AlN(101̄0) with each topmost Al capped by one OH and each topmost N by one H, etch step *Al + *NH + HF(g) + HF(g) → *Al-F + *NH-H + HF(g) (HF splitting its H-F bond over Al and NH, with a second HF as the proton's relay), 0.93 nm² cell; r²SCAN+rVV10 (remark: not checked against measurements; other bonds change too; the surface is metastable, as it has a lower form); ΔE (separated reactants → separated products): -0.18 eV; reaction energy before product desorption (relative to isolated reactants): -0.92 eV; desorption energy of the gas-phase product: 0.74 eV
TiB₂ (No. 191), calcium replacing titanium (CaTi); PBEsol on r²SCAN geometries (remark: not checked against measurements; may not be converged with the cell's size); defect formation energy of dissolved Ca, chemical potentials fixed by bulk Ca and bulk Ti: 4.09 eV
N_O with added H near the a-HfO₂/a-InGa₃Zn₂O₈ interface, 0.6 Å into the amorphous InGa3Zn2O8 from interface 1; TASK (remark: one site in one model; the passivant doesn't stay bonded at the defect; includes a wider rearrangement of the stack; an unsure charge correction; the same calculation in HSE06 missed its lab check); (+6/+5) charge transition level above the a-InGa₃Zn₂O₈ VBM: 1.17 eV
CH4 adsorbed on GaAs(100)-(2×2), ending in As dimers with one H each, coverage 0.78 per nm², intact; r²SCAN+rVV10; E_def(surface): 0.00 eV; adsorbate preparation energy: 0.00 eV; interaction energy of the deformed adsorbate and surface: -0.16 eV; nonlocal dispersion contribution to the adsorption energy: -0.12 eV; change in vibrational zero-point energy (ZPE) due to adsorption: 0.02 eV; ω_max of the adsorbate (harmonic): 3145 cm⁻¹
an O vacancy with added H near the interface of Al2O3 on As-terminated In0.5Ga0.5As(001), 5.2 Å into the amorphous Al2O3 from interface 1, the upper As-terminated (001) face of In0.5Ga0.5As against Al2O3; r²SCAN (remark: one site in one model; not checked against measurements); energy gain on capture of a free H atom (positive if bound) without change of the charge state +1: 3.55 eV
(0001)-oriented wurtzite AlN between shorted (111)-oriented platinum electrodes, 8 cation planes thick, fcc Pt strained to fit the film, single domain, with 1/3 F added for each outermost cation at its top interface, polarized toward the top interface, at the interface that the polarization points toward; r²SCAN+rVV10 (remark: not checked against measurements; an electrode reconstructed; the film reconstructed here); d(outermost film cations–first electrode plane): 2.42 Å; buckling of the first electrode layer: 0.19 Å; areal Bader charge density of the nearer half of the electrode: -5.38 e/nm²; mean Bader charge on the outermost fluorine atoms of the film: -0.92 e; mean Bader charge on the outermost nitrogen atoms of the film: -2.17 e; Δz_max of the film's F beyond its outermost cations: -1.62 Å
reaction Pt(CH3)3(Cp)* → Pt(CH3)3* + (Cp)* on Si-terminated PtSi(011) (axes b < a < c) precovered with 5.7 I per nm², 1.58 nm² cell; harmonic transition-state theory on RPBE//rev-vdW-DF2 (remark: the surface itself rearranges; the layer rearranges into a higher form than its reference, and a lower one may exist; may be too fast, as any rise to the separated fragments isn't counted); log₁₀ of the reaction probability per gas-surface collision at 300 °C, without blocking by the layer: -28.8
monoclinic HfO₂, tungsten-lanthanum pair (WHf–LaHf), charge +1; r²SCAN (remark: such values missed their lab check); initial-state O 1s BE shift vs. pristine bulk (one atom, 1.3 Å from defect center): 0.91 eV; initial-state O 1s BE shift vs. pristine bulk (one atom, 1.4 Å from defect center): 1.27 eV; initial-state O 1s BE shift vs. pristine bulk (one atom, 2.4 Å from defect center): 1.44 eV; initial-state O 1s BE shift vs. pristine bulk (one atom, 2.6 Å from defect center): 0.33 eV; initial-state O 1s BE shift vs. pristine bulk (one atom, 2.7 Å from defect center): -0.23 eV; initial-state O 1s BE shift vs. pristine bulk (one atom, 2.8 Å from defect center): 0.07 eV
corundum (Al₂O₃), osmium replacing aluminum (OsAl), in its lowest form at each charge; HSE (remark: the supercell may bias an open shell's anisotropy; not checked against measurements); biaxial strain coefficient of the formation energy, (001) plane, tensile strain positive, charge state q = 0: -188 meV/%; strain derivative of the defect formation energy under uniaxial tension along [100], charge state 0: -66 meV/%
bare Ag(111), ordered monolayer of the amine C12H27N (R-NH2 → RNH2*, R = dodecyl), 4.63 molecules per nm², 1 per cell; rev-vdW-DF2 (remark: this kind of calculation missed its lab check); film thickness from the topmost atom of the uncoated substrate to the topmost atom of the monolayer, ignoring hydrogen: 14.8 Å
the reaction Co(cyclo[C(CHCH3)CHCHCHCH])(EtCp)* → Co(EtCp)* + cyclo[C(CHCH3)CHCHCHCH]* on Co(0001); rev-vdW-DF2 (remark: this method puts whole depositions too far uphill; an adsorbate's ring lies on the surface, and has nearly left its metal); reaction energy E_rxn, non-interacting separate adsorbates: -0.55 eV
InGaZnO₄ (No. 10), zinc-nitrogen pair (ZnGa–NO), with its cations ordered, on the O site with 1 Ga + 3 In neighbours at a mean 2.15 Å, net spin 1 μB at charge +3 and 2 μB at charge +2, in a metastable form at charge +2; HSE (remark: it has rearranged away from the named sites; an unsure charge correction; such values missed their lab check); ΔE_rel at q = +3, initial geometry q = +2: 1.05 eV; HR factor, q = +3, starting at the q = +2 geometry: 43; ħω_eff, charge state q = +3, along the +3/+2 configuration coordinate: 20 meV; ħω_eff, charge state q = +2, along the +3/+2 configuration coordinate: 18 meV; emission linewidth at 0 K for hole capture by the +2 charge state: 0.45 eV
BF₃* → BF₂* + F* on Rh(100); harmonic transition-state theory on optB88-vdW//rev-vdW-DF2 (remark: the same calculation in rev-vdW-DF2 missed its lab check on barriers); log10 kf(200 °C) in s⁻¹: 3.8; log10 kf(300 °C) in s⁻¹: 5.1; log10 kf(400 °C) in s⁻¹: 6.0; common logarithm of the rate constant of the back reaction in s⁻¹ per site, at 300 °C and unit coverages: 10.5; log10 of the reactive sticking coefficient at 300 °C: -7.3
W (No. 229), (501) slab, unreconstructed, vicinal to (100); RPBE on rescaled PBEsol geometries (remark: not checked against measurements); specific surface energy: 3.70 J/m2 [measured: W (Im-3m): mean surface energy = 2.9 J/m²]
gas-phase dissociative ionization e⁻ + AsMe2(tBu) → AsMe2 + tBu⁺ + 2 e⁻; PBE0-D3(BJ)//ωB97X-D3(BJ) (remark: not checked against measurements); thermodynamic energy threshold E_thr at 0 K: 9.04 eV
*CH₂C(CH)CH₂ → *CH₂C(C)CH₂ + *H on NiAl(100) (Al-terminated); rev-vdW-DF2 (remark: an H atom lies under the surface at this top, so a lower path may exist; a much lower path may exist); stretched C-H bond length in the TS geometry (bond breaking): 1.77 Å; ν_imag of the transition state (magnitude, slab frozen): 101 cm⁻¹; net Bader charge of the adsorbate at the transition state: -2.89 e; zero-point energy correction to the forward activation energy: -0.13 eV
amorphous In-Ga oxide (In:Ga = 3:1), In atom (bonded to 6 O; 3.67 Å from the defect) at an O vacancy with one H 3.6 Å away (charge -1; as H on metal; the missing O was bonded to 3 In and 1 Ga; the metals nearest to the vacant site are Ga at 1.3 Å, In at 1.7 Å, In at 2.6 Å, In at 2.6 Å and In at 3.7 Å); r²SCAN (remark: not checked against measurements; a learned potential made the glass; metals trap two of the electrons, and in HSE06 such forms are almost never as stable as charge +1; without the cell's charged background, about 0.2 eV higher per unit of positive charge; with the core hole its sign may differ); initial-state In 1s core-level binding energy shift relative to the In average in the defect-free film: -0.26 eV; initial-state contribution to the In 1s binding energy shift, referenced to the same atom with no defect present: 0.07 eV
bare anatase TiO2(101), surface O atom (bonded to 2 Ti, and to Si of the adsorbate; 0.1 Å above the adsorbate-free surface's top heavy atom) beside reacted SiF4 (split into F3Si (on O and Ti) and F (on Ti)), coverage 0.86 per nm²; PBEsol ΔSCF on r²SCAN+rVV10 geometries (remark: its lab check passed, but had no case like this; other products may be lower); O 1s BE (vs. E_vac of the adsorbate-free surface, one-point calibration to experiment): 537.06 eV; ΔBE(O 1s) vs. the substrate peak: 1.39 eV
β-Si₃N₄(0001) functionalized with 6.0 NH₂ and 6.0 NH per square nanometer, reaction N-SiH(NMe2)2* + N → N-Si(NMe2)2* + NH (hydrogen abstraction by a radical; following N-H* + SiH(NMe2)3 → N-SiH(NMe2)2* + HNMe2; the grafted Si is bonded to one NH of the surface), 1.50 nm² cell; rev-vdW-DF2//r²SCAN+rVV10 (remark: not checked against measurements); ΔE_rxn (separated reactants → separated products): 0.29 eV; E(separated products) − E(separated reactants) at the best site found: 0.24 eV; reaction energy ΔEr before product desorption, referenced to the separated reactants: 0.05 eV; desorption energy E_des of the gaseous product: 0.23 eV
amorphous In-Zn-O with In:Zn = 1:5, Zn atom (bonded to 5 O at 2.02 to 2.29 Å), defect-free, quenched sample 3; HSE06 on r²SCAN geometries (remark: such values missed their lab check; a learned potential made the glass); C_Q (e²qQ/h) of ⁶⁷Zn: 9.9 MHz
acetylacetone (enol) adsorbed on Ge(111), with one Cl on each top Ge atom, coverage 0.80 per nm², intact; ωB97M-V//r²SCAN+rVV10 (remark: not checked against measurements); adsorption energy (negative if bound): -0.43 eV
a-SiO₂ with 4.1 OH/nm², reaction O-H* + O-ZnCl* → (O)2Zn* + HCl (later ligand exchange; following O-H* + ZnCl2 → O-ZnCl* + HCl; the grafted Zn is bonded to one O and one OH of the surface), 1.45 nm² cell; r²SCAN+rVV10 (remark: one patch of a glass that a learned potential made; the saddle may be that of another motion); d(H–Cl) at the TS (bond formed): 1.29 Å; d(Zn–O) at the TS (bond formed): 1.88 Å; d(O–H) at the TS (bond cleaved): 2.89 Å; d(Zn–Cl) at the TS (bond cleaved): 2.61 Å; lower bound on the size of the imaginary frequency along the reaction coordinate at the TS: 230 cm⁻¹
monoclinic ZrO₂, mercury replacing zirconium (HgZr), charge -1, spin 1/2, about C1 symmetry, nucleus: O with 2 Zr at 2.08 to 2.11 Å and 1 Hg at 2.20 Å, with the most spin; PBEsol on HSE06 geometries (remark: this charge is never the stable one); isotropic part of the ¹⁷O hyperfine tensor: -33.9 MHz; axial component of the ¹⁷O hyperfine tensor, (A∥ − A_iso)/2: -43.7 MHz; ¹⁷O CQ: -6.16 MHz; local spin population from Voronoi analysis: 0.280 electrons
Ti–N bond scission in TiF₃-NHTi(OH)₃ (oxidized Ti nitride surface cluster) by aqueous HF in the presence of H₃O⁺, 3 further explicit waters, etchant at 1 mol/L, its parts already together, a path on which the metal first binds the new group; PBE0-D3(BJ)/SMD//B3LYP-D4 (remark: this method missed its lab check; includes the metal's uptake of water; the metal may hold too few waters; forms with a further bridge, which can be much lower, were left out); Gibbs energy change ΔG for forming the prereaction complex from the separated reactants at 25 °C: -63.9 kJ/mol; G(TS1) − G(separated reactants) for Ti–F formation at 25 °C: -50.1 kJ/mol; free-energy difference at 25 °C (first intermediate, with the bond intact and a non-water entering group attached to the metal, minus separated reactants): -55.9 kJ/mol; relative free energy of the bond-intact second intermediate bearing a new non-aqua ligand on the metal (25 °C, sum of isolated reactants set to zero): -100.8 kJ/mol; ΔG(isolated reactants → TS3) at 25 °C with Ti-N bond breaking and H transfer in TS3: -62.9 kJ/mol; Gibbs free energy of the product complex relative to the separated reactants at 25 °C: -178.3 kJ/mol